{"formula": "m-Hf0.5Zr0.5O2 (011) slab in vacuum (P21/c, 8 cation layers)", "case": "Hf and Zr planes interleaved one by one, top and bottom faces each gaining 1 O as peroxide per 38 Å² cell", "xc": "one-shot HSE06 on r2SCAN+rVV10 orbitals and geometries", "remark": "this method missed its lab check; the k-mesh can miss a band edge", "ionization energy from the bulk VBM at the surface with the higher vacuum level [eV]": 8.35, "E_vac − E_VBM(bulk) on the side with the lower vacuum level [eV]": 8.21}
{"formula": "m-ZrO2 (-111) slab in vacuum (P21/c, 6 cation layers)", "case": "each face with 2 H2O taken up, 2 Gd-for-Zr substitution plus 1 O vacancy per 44 Å² cell, dopants in the slab center", "xc": "one-shot HSE06 on r2SCAN+rVV10 orbitals and geometries", "remark": "not checked against measurements; sensitive to the arrangement of H; the k-mesh can miss a band edge; 4f levels left out", "E_vac − E_VBM at the surface with the higher E_vac [eV]": 7.40, "IE (lower-E_vac face) [eV]": 6.92, "electron affinity χ on the side with the higher vacuum level [eV]": 2.36, "depth of the conduction band minimum below the lower of the two surface vacuum levels [eV]": 1.88, "calculated band gap (counting any surface states) [eV]": 5.04}
{"formula": "β-Ga2O3 film (C2/m phase, (100) orientation, free-standing, 6 cation layers)", "case": "indexing cell 12.2 × 3.0 × 5.8 Å, surface cell 2×1, H2O coverage per face: 5 per 35 Å²", "xc": "one-shot HSE06 on r2SCAN+rVV10 orbitals and geometries", "remark": "not checked against measurements; some molecules are loosely bound and turn easily; sensitive to the arrangement of H; the k-mesh can miss a band edge", "E_vac − E_VBM at the surface with the higher E_vac [eV]": 6.61, "IE (lower-E_vac face) [eV]": 6.55, "electron affinity χ on the side with the higher vacuum level [eV]": 2.30, "depth of the conduction band minimum below the lower of the two surface vacuum levels [eV]": 2.24, "calculated band gap (counting any surface states) [eV]": 4.31}
{"formula": "free-standing GeO2(101) thin film (rutile, P42/mnm, 6 cation layers)", "case": "(2×1) surface cell, 2 × (O → NH) substitution per face per 46 Å²", "xc": "one-shot HSE06 on r2SCAN+rVV10 orbitals and geometries", "remark": "this method missed its lab check; sensitive to the arrangement of H; the k-mesh can miss a band edge", "ionization energy from the bulk VBM averaged over both surfaces [eV]": 8.22}
{"formula": "free-standing 4-cation-layer (0001) slab of hexagonal P-3m1 La2O3", "case": "indexing cell 3.9 × 3.9 × 6.1 Å, surface cell 2×2, H2O coverage per face: 1 per 53 Å²", "xc": "one-shot HSE06 on r2SCAN+rVV10 orbitals and geometries", "remark": "not checked against measurements; it may have no barrier to the lower form; sensitive to the arrangement of H; only metastable; the k-mesh can miss a band edge", "ionisation energy I (mean of top and bottom faces) [eV]": 5.76, "depth of the conduction band minimum below the vacuum level, averaged over both faces [eV]": 1.04, "calculated band gap (counting any surface states) [eV]": 4.72}
{"formula": "isolated slab with 6 metal-atom layers built from bulk ferroelectric Pca21 Hf0.5Zr0.5O2 in the (111) orientation", "case": "polar c axis, alternate Hf and Zr layers, 1 × 2 in-plane cell, OH⁻/H⁺ passivation (2 of each, OH⁻ on the positive face, H⁺ on the negative face), 2 La-for-Hf substitution and 1 O vacancy per 91 Å² cell, dopants in the middle of the film", "xc": "r2SCAN+rVV10", "remark": "not checked against measurements; sensitive to the arrangement of H; the k-mesh can miss a band edge", "ionization potential (IP) on the positive-polarization side [eV]": 6.54, "IE of the P⁻ face [eV]": 5.91, "electron affinity of the positive polar surface [eV]": 2.67, "Eea (negatively polarised face) [eV]": 2.04, "calculated band gap (counting any surface states) [eV]": 3.87}
{"formula": "m-ZrO2 (-101) slab in vacuum (P21/c, 8 cation layers)", "case": "NH3 uptake: 3 per 35 Å² per face", "xc": "r2SCAN+rVV10", "remark": "not checked against measurements; sensitive to the arrangement of H; the k-mesh can miss a band edge", "ionisation energy I (mean of top and bottom faces) [eV]": 4.35}
{"formula": "a free-standing (0001) film of 7 cation layers cut from α (corundum, R-3c) Al2O3", "case": "indexed on a 4.8 × 4.8 × 13.0 Å cell, 2×2 cell, bare, doped with 2 N for O and 1 O vacancy per 78 Å² cell, dopants in the outermost cation layer", "xc": "one-shot HSE06 on r2SCAN+rVV10 orbitals and geometries", "remark": "not checked against measurements; the k-mesh can miss a band edge", "IE (dopant-side face) [eV]": 5.89, "E_vac − E_VBM at the far surface [eV]": 5.29, "dopant-side electron affinity [eV]": 1.93, "E_vac − E_CBM at the far surface [eV]": 1.34, "calculated band gap (counting any surface states) [eV]": 3.95}
{"formula": "a free-standing (101) film of 6 cation layers cut from anatase (I41/amd) TiO2", "case": "2×1 cell, bare, doped with 2 Sm for Ti and 1 O vacancy per 39 Å² cell, dopants in the outermost cation layer", "xc": "one-shot HSE06 on r2SCAN+rVV10 orbitals and geometries", "remark": "not checked against measurements; the k-mesh can miss a band edge; 4f levels left out", "IE (dopant-side face) [eV]": 6.85, "E_vac − E_VBM at the far surface [eV]": 8.39}
{"formula": "a free-standing (011) film of 8 cation layers cut from non-polar orthorhombic (Pbcn) HfO2", "case": "indexed on a 4.9 × 5.7 × 5.2 Å cell, with 2 H2O taken up on each face per 38 Å² cell", "xc": "r2SCAN+rVV10", "remark": "not checked against measurements; sensitive to the arrangement of H; the k-mesh can miss a band edge", "E_vac − E_VBM at the surface with the higher E_vac [eV]": 7.52, "IE (lower-E_vac face) [eV]": 7.48, "electron affinity χ on the side with the higher vacuum level [eV]": 2.14, "depth of the conduction band minimum below the lower of the two surface vacuum levels [eV]": 2.10, "calculated band gap (counting any surface states) [eV]": 5.38}
{"formula": "isolated GaN(0001) slab of 7 cation planes built from the P6_3mc wurtzite phase", "case": "2×2 periodicity with 3 × (OH⁻ on the positive-polarization face + H⁺ on the negative-polarization face), Sc_Ga doping of 1 per 35 Å² cell in the middle layers", "xc": "r2SCAN+rVV10", "remark": "not checked against measurements; sensitive to the arrangement of H; the k-mesh can miss a band edge", "ionization potential (IP) on the positive-polarization side [eV]": 5.14, "IE of the P⁻ face [eV]": 4.20, "electron affinity of the positive polar surface [eV]": 2.89, "Eea (negatively polarised face) [eV]": 1.95, "calculated band gap (counting any surface states) [eV]": 2.25}
{"formula": "m-Hf0.5Zr0.5O2 (-111) slab in vacuum (P21/c, 6 cation layers)", "case": "Hf/Zr alternating planes, 2×1 cell, bare surfaces, 2 Y_Hf and 1 V_O per 88 Å² cell, dopants in the central layers", "xc": "r2SCAN+rVV10", "remark": "not checked against measurements; the k-mesh can miss a band edge", "E_vac − E_VBM at the surface with the higher E_vac [eV]": 6.88, "IE (lower-E_vac face) [eV]": 6.71, "electron affinity χ on the side with the higher vacuum level [eV]": 3.14, "depth of the conduction band minimum below the lower of the two surface vacuum levels [eV]": 2.97, "calculated band gap (counting any surface states) [eV]": 3.74}
{"formula": "a free-standing (100) film of 6 cation layers cut from rutile (P42/mnm) TiO2", "case": "2×2 cell, with 1 × (3 O replaced by 2 N) on each face per 54 Å² cell", "xc": "one-shot HSE06 on r2SCAN+rVV10 orbitals and geometries", "remark": "not checked against measurements; the k-mesh can miss a band edge", "E_vac − E_VBM at the surface with the higher E_vac [eV]": 7.80, "IE (lower-E_vac face) [eV]": 7.76}
{"formula": "a free-standing (001) film of 6 cation layers cut from antipolar orthorhombic (Pbca) ZrO2", "case": "indexed on a 10.1 × 5.3 × 5.1 Å cell, bare, doped with 2 Al for Zr and 1 O vacancy per 53 Å² cell, dopants in the second cation layer", "xc": "r2SCAN+rVV10", "remark": "not checked against measurements; includes a lasting rearrangement of the host; the k-mesh can miss a band edge", "IE (dopant-side face) [eV]": 8.04, "E_vac − E_VBM at the far surface [eV]": 6.95, "dopant-side electron affinity [eV]": 4.19, "E_vac − E_CBM at the far surface [eV]": 3.10, "calculated band gap (counting any surface states) [eV]": 3.85}
{"formula": "a free-standing (001) film of 6 cation layers cut from antipolar orthorhombic (Pbca) Hf0.5Zr0.5O2", "case": "indexed on a 10.0 × 5.2 × 5.1 Å cell, Hf and Zr in alternate planes, bare, doped with 1 Sr for Hf and 1 O vacancy per 53 Å² cell, dopants in the second cation layer", "xc": "r2SCAN+rVV10", "remark": "not checked against measurements; includes a lasting rearrangement of the host; the k-mesh can miss a band edge", "IE (dopant-side face) [eV]": 8.43, "E_vac − E_VBM at the far surface [eV]": 6.39, "dopant-side electron affinity [eV]": 5.15, "E_vac − E_CBM at the far surface [eV]": 3.11, "calculated band gap (counting any surface states) [eV]": 3.28}
{"formula": "T-phase (P42/nmc) ZrO2 (101) film with 6 layers of metal ions and vacuum on both sides", "case": "indexed on a 3.6 × 3.6 × 5.2 Å cell, with 2 H2O taken up on each face, doped with 1 Sr for Zr and 1 O vacancy per 45 Å² cell, dopants in the outermost cation layer", "xc": "r2SCAN+rVV10", "remark": "not checked against measurements; sensitive to the arrangement of H; the k-mesh can miss a band edge", "IE (dopant-side face) [eV]": 5.75, "E_vac − E_VBM at the far surface [eV]": 6.89, "dopant-side electron affinity [eV]": 1.16, "E_vac − E_CBM at the far surface [eV]": 2.30, "calculated band gap (counting any surface states) [eV]": 4.59}